{"formula": "orthorhombic YNi4Si", "sg": "Cmmm", "xc": "r²SCAN", "minimum nickel–silicon bond distance d_min [Å]": 2.34, "minimum yttrium–nickel bond distance d_min [Å]": 2.77}
{"formula": "CaNiPdAl5", "sg": "Imm2", "xc": "r²SCAN", "minimum nickel–aluminum bond distance d_min [Å]": 2.27, "minimum palladium–aluminum bond distance d_min [Å]": 2.40, "minimum calcium–nickel bond distance d_min [Å]": 3.17}
{"formula": "tetragonal NiPt2Zn", "sg": "I4/mmm", "xc": "r²SCAN", "minimum nickel–platinum bond distance d_min [Å]": 2.64, "minimum platinum–zinc bond distance d_min [Å]": 2.64}
{"formula": "monoclinic LaCeN2I", "sg": "P21/m", "xc": "r²SCAN+rVV10", "minimum cerium–nitrogen bond distance d_min [Å]": 2.16, "minimum lanthanum–nitrogen bond distance d_min [Å]": 2.39, "minimum lanthanum–iodine bond distance d_min [Å]": 3.49}
{"formula": "orthorhombic Ti6O", "sg": "Cmmm", "xc": "r²SCAN", "minimum titanium–oxygen bond distance d_min [Å]": 2.04, "Ti–Ti nearest-neighbor distance [Å]": 2.55}
{"formula": "orthorhombic HfPS", "sg": "Immm", "xc": "r²SCAN", "P–P nearest-neighbor distance [Å]": 2.23, "minimum hafnium–sulfur bond distance d_min [Å]": 2.58}
{"formula": "La2Rh4CuP3", "sg": "P-4m2", "xc": "r²SCAN", "minimum rhodium–phosphorus bond distance d_min [Å]": 2.33, "minimum rhodium–copper bond distance d_min [Å]": 2.43, "minimum lanthanum–rhodium bond distance d_min [Å]": 3.13}
{"formula": "Sr2In3Sn3", "sg": "Pmmm", "xc": "r²SCAN", "In–In nearest-neighbor distance [Å]": 3.36, "minimum strontium–tin bond distance d_min [Å]": 3.37, "minimum indium–tin bond distance d_min [Å]": 3.40}
{"formula": "cubic CaMgRuH6", "sg": "F-43m", "xc": "r²SCAN", "minimum ruthenium–hydrogen bond distance d_min [Å]": 1.69, "minimum calcium–hydrogen bond distance d_min [Å]": 2.44, "minimum magnesium–hydrogen bond distance d_min [Å]": 2.44}
{"formula": "triclinic SrMo(PO4)2", "sg": "P-1", "xc": "r²SCAN+U", "minimum phosphorus–oxygen bond distance d_min [Å]": 1.50, "minimum molybdenum–oxygen bond distance d_min [Å]": 1.95, "minimum strontium–oxygen bond distance d_min [Å]": 2.40}
{"formula": "orthorhombic Ca3Y3Ge4", "sg": "Amm2", "xc": "r²SCAN", "Ge–Ge nearest-neighbor distance [Å]": 2.53, "minimum calcium–germanium bond distance d_min [Å]": 3.02, "minimum yttrium–germanium bond distance d_min [Å]": 3.08}
{"formula": "monoclinic AcCrO4Cl", "sg": "C2/m", "xc": "r²SCAN", "minimum chromium–oxygen bond distance d_min [Å]": 1.61, "minimum actinium–oxygen bond distance d_min [Å]": 2.55, "minimum actinium–chlorine bond distance d_min [Å]": 2.92}
{"formula": "YPuO5", "sg": "C2/c", "xc": "r²SCAN+U", "minimum plutonium–oxygen bond distance d_min [Å]": 1.86, "minimum yttrium–oxygen bond distance d_min [Å]": 2.24}
{"formula": "tetragonal ScRuAl", "sg": "I4mm", "xc": "r²SCAN", "minimum ruthenium–aluminum bond distance d_min [Å]": 2.58, "minimum scandium–ruthenium bond distance d_min [Å]": 2.77}
{"formula": "YbPdSn2", "sg": "Cmcm", "xc": "r²SCAN", "minimum palladium–tin bond distance d_min [Å]": 2.77, "minimum ytterbium–palladium bond distance d_min [Å]": 3.03}
{"formula": "tetragonal Mg3Ni4Al", "sg": "P4/mmm", "xc": "r²SCAN", "minimum nickel–aluminum bond distance d_min [Å]": 2.46, "minimum magnesium–nickel bond distance d_min [Å]": 2.61}